First-principles data

1. Li2BaTiO4 in I-42m: r²SCAN harmonic average of the effective mass of holes over crystal directions 1.351 m_e
2. LiAgAlGaS4 in I-4: vdW-DF2 harmonic average of the effective mass of holes over crystal directions 1.279 m_e, Hill shear modulus 21.65 GPa, E_Hill 56.63 GPa, highest Γ-point phonon frequency of the simulation cell 412.7 1/cm, mixing energy relative to LiAgAl2S4 and LiAgGa2S4 in the I-42m structure 0.663 meV per atom, Voigt-Reuss-Hill Poisson ratio ν_VRH 0.308
3. Ag2ZnCl4 in I-4: r2SCAN+D4 harmonic average of the effective mass of holes over crystal directions 2.456 m_e
4. Zn4TaNbN6 in Cm: r2SCAN+D3(BJ)-ATM (remark: doubtful) harmonic average of the effective mass of holes over crystal directions 1.593 m_e
5. Rb2Li2ZnCdSe4 in C222: r2SCAN+D3(BJ)-ATM harmonic average of the effective mass of holes over crystal directions 0.731 m_e
6. BaMgPtO3 in C2/m: vdW-DF2 (remark: doubtful) harmonic average of the effective mass of holes over crystal directions 4.490 m_e
7. Pb3Zn2Se2Te3 in Cm: PBEsol (remark: doubtful: the gap is so narrow that the bands may be inverted) harmonic average of the effective mass of holes over crystal directions 0.606 m_e
8. MgGeN2 in I-42d: revTPSS harmonic average of the effective mass of holes over crystal directions 0.527 m_e
9. CsTlK2I4 in P2/m: HISS (remark: doubtful) harmonic average of the effective mass of holes over crystal directions 1.995 m_e
10. Na4CuI5 in Immm: mTASK (remark: doubtful) harmonic average of the effective mass of holes over crystal directions 2.054 m_e
11. AlB3As2P2 in Fmm2: HISS harmonic average of the effective mass of holes over crystal directions 0.253 m_e, Hill shear modulus 111.9 GPa, E_Hill 264.4 GPa, highest Γ-point phonon frequency of the simulation cell 745.0 1/cm, mixing energy relative to B2AsP and Al2AsP in the P-4m2 structure 203.0 meV per atom, Voigt-Reuss-Hill Poisson ratio ν_VRH 0.182
12. SrCaPb2TeSe2S in Pm: r2SCAN-L harmonic average of the effective mass of holes over crystal directions 0.395 m_e, mixing energy relative to SrCaPb2TeS3 and SrCaPb2TeSe3 in the Pm structure -12.40 meV per atom
13. LiH4WNS4 in I-4: SCAN+rVV10 harmonic average of the effective mass of holes over crystal directions 1.493 m_e
14. K2Na2STe in P4mm: r²SCAN (remark: doubtful) harmonic average of the effective mass of holes over crystal directions 0.894 m_e
15. Cd2PbO4 in C2/m: WC harmonic average of the effective mass of holes over crystal directions 1.176 m_e
16. Na2SnTeO6 in R3: TASK (remark: doubtful) harmonic average of the effective mass of holes over crystal directions 5.649 m_e